Simulation summary

* InS (Pnnm), -3% biaxial strain in the (010) plane: r²SCAN low-frequency dielectric constant 14.9
* CsBrF₂ (R-3m), (0001) plane strained biaxially by +1.5%: r²SCAN low-frequency dielectric constant 7.0
* germylrubidium (P2₁/m): GGA-PBEsol low-frequency dielectric constant 7.0
* Sr3Al2As4 (C2/c), at 1.5 GPa: r²SCAN low-frequency dielectric constant 14.8
* YInNa₂I₆ (R3): GGA-PBEsol low-frequency dielectric constant 10.1
* CaMgS2 (P4/mmm): GGA-PBEsol low-frequency dielectric constant 21.5
* BaHBrCl (Pm), +1% biaxial strain in the (001) plane, other dimensions held: r²SCAN+D4 low-frequency dielectric constant 8.3
* MoZn₃O₆ (R3), (0001) plane strained biaxially by -1%: GGA-PBEsol low-frequency dielectric constant 28.3
* LuNaSb₂O₆ (R3), in the NaLuBi₂O₆ lattice: r²SCAN low-frequency dielectric constant 16.2
* ZnHgCdMgSe₄ (Pm): GGA-PBEsol (remark: doubtful) low-frequency dielectric constant 12.5
* MgCd2ZnS4 (P3m1): GGA-PBEsol low-frequency dielectric constant 8.8
* rhombohedral perovskite potassium niobate, (0001) plane strained biaxially by +1%: r²SCAN low-frequency dielectric constant 29.5; vs expt.: unstrained KNbO3 (perovskite, Amm2): static permittivity 700 (298 K)